* amorphous gallium zinc oxide with an atomic Ga:Zn ratio of 5:1, Ga atom (with a share of the trapped electrons; neighbours O at 1.80, 1.90 and 1.96 Å; nearest metal Ga at 2.35 Å; 1.77 Å from the defect) at an O vacancy holding one H (charge -1; as H on metal; the missing O was bonded to 3 Ga; nearest metals Ga at 1.8 Å, Ga at 1.8 Å, Ga at 1.9 Å, Zn at 3.6 Å and Ga at 3.6 Å): r²SCAN (remark: a learned potential made the glass; metals trap two of the electrons) gain of s electrons in the atom's sphere (relative to the same atom without the defect) 0.11
* amorphous mixed oxide of indium, gallium and zinc in the atomic proportions 4:1:1, In atom (with a share of the trapped electrons; neighbours O at 2.19, 2.22, 2.38 and 2.50 Å; nearest metal Ga at 2.70 Å; 1.72 Å from the defect) at an O vacancy holding one H (charge -1; as H on metal; the missing O was bonded to 2 In, 1 Ga and 1 Zn; nearest metals In at 1.7 Å, Ga at 1.8 Å, Zn at 2.3 Å, In at 2.5 Å and Zn at 3.8 Å): r²SCAN (remark: a learned potential made the glass; metals trap two of the electrons, and in HSE06 such forms are almost never as stable as charge +1) gain of s electrons in the atom's sphere (relative to the same atom without the defect) 0.19
* amorphous gallium zinc oxide with an atomic Ga:Zn ratio of 1:1, Ga atom (with a share of the trapped electrons; neighbours O at 1.85, 1.87 and 1.94 Å; nearest metal Ga at 2.59 Å; 3.73 Å from the defect) at interstitial H (charge -1; as a hydroxyl; nearest metals Zn at 2.2 Å, Zn at 2.4 Å, Ga at 2.5 Å, Ga at 3.0 Å and Ga at 3.0 Å): r²SCAN (remark: a learned potential made the glass; metals trap two of the electrons; includes a lasting rearrangement of the glass) gain of s electrons in the atom's sphere (relative to the same atom without the defect) 0.08
* amorphous In-Ga-Zn oxide (In:Ga:Zn = 3:2:1), In atom (with a share of the trapped electrons; neighbours O at 2.16, 2.19, 2.26 and 2.38 Å; nearest metal In at 3.12 Å; 3.23 Å from the defect) at interstitial H (charge -1; as a hydroxyl; nearest metals Ga at 2.5 Å, In at 2.6 Å, Zn at 2.6 Å, Zn at 3.0 Å and In at 3.1 Å): r²SCAN (remark: a learned potential made the glass; it may ionize in a larger cell; metals trap two of the electrons, and in HSE06 such forms are almost never as stable as charge +1; includes a lasting rearrangement of the glass) gain of s electrons in the atom's sphere (relative to the same atom without the defect) 0.12
* amorphous Ga₂O₃ (a-Ga₂O₃), Ga atom (with a share of the trapped electrons; neighbours O at 1.88, 1.94 and 1.94 Å; nearest metal Ga at 2.41 Å; 3.41 Å from the defect) at interstitial H (charge -1; as a hydroxyl; nearest metals Ga at 2.4 Å, Ga at 2.5 Å, Ga at 2.7 Å, Ga at 3.3 Å and Ga at 3.3 Å): r²SCAN (remark: a learned potential made the glass; metals trap two of the electrons; includes a lasting rearrangement of the glass) gain of s electrons in the atom's sphere (relative to the same atom without the defect) 0.16
* amorphous indium zinc oxide with an atomic In:Zn ratio of 1:3, In atom (with a share of the trapped electrons; neighbours O at 2.21, 2.24 and 2.31 Å; nearest metal Zn at 2.84 Å; 2.73 Å from the defect) at interstitial H (charge -1; as a hydroxyl; nearest metals Zn at 2.3 Å, Zn at 2.4 Å, Zn at 2.4 Å, In at 2.7 Å and Zn at 2.8 Å): r²SCAN (remark: a learned potential made the glass; it may ionize in a larger cell; metals trap two of the electrons, and in HSE06 such forms are almost never as stable as charge +1; includes a lasting rearrangement of the glass) gain of s electrons in the atom's sphere (relative to the same atom without the defect) 0.29